crystal	space group	case	functional	remark	result
aluminum lead tantalum oxide (AlPb2TaO6)	Fm-3m	-	SevenNet-0 (machine-learned potential)	-	lowest optical phonon at the zone centre (negative if imaginary) -38.17 cm⁻¹
TaRe intermetallic	Cmmm	-0.5% uniaxial strain along [010]	DFT (LDA)	-	lowest optical phonon at the zone centre (negative if imaginary) 139.2 cm⁻¹
rhombohedral germanium selenide	R3m	-	DFT (LDA)	-	lowest optical phonon at the zone centre (negative if imaginary) 74.95 cm⁻¹
Hf4Si3Ge	P2/m	-	DFT-PBEsol	-	lowest optical phonon at the zone centre (negative if imaginary) 37.86 cm⁻¹
cadmium metastannate (CdSnO3)	R32	-	PBE+D3(BJ)	-	lowest optical phonon at the zone centre (negative if imaginary) 87.78 cm⁻¹
Ni3Ga4	C2/m	-	PET-OMat-S (machine-learned potential)	-	lowest optical phonon at the zone centre (negative if imaginary) 81.51 cm⁻¹
titanium niobium nitride (Ti3NbN4)	Pm-3m	-	vdW-DF-C09	-	lowest optical phonon at the zone centre (negative if imaginary) 203.7 cm⁻¹
magnesium zinc oxide (MgZn2O3)	P3m1	+1.5% biaxial strain in the (0001) plane, other dimensions held	vdW-DF-cx	-	lowest optical phonon at the zone centre (negative if imaginary) 87.55 cm⁻¹
Sb2TiFeO6	Pmm2	-	SevenNet-l3i5 (machine-learned potential)	not the ground state	lowest optical phonon at the zone centre (negative if imaginary) -143.1 cm⁻¹
beryllium chloride (BeCl2)	Fm-3m	-	PBE+D3	-	lowest optical phonon at the zone centre (negative if imaginary) -308.7 cm⁻¹; mean electronic relative permittivity 4.544
PtNiSi	P63/mmc	-	PET-OMat-S (machine-learned potential)	-	lowest optical phonon at the zone centre (negative if imaginary) -128.0 cm⁻¹
LuRe6Sn6 intermetallic	P6/mmm	-	PET-OMAD-S (machine-learned potential)	-	lowest optical phonon at the zone centre (negative if imaginary) -41.23 cm⁻¹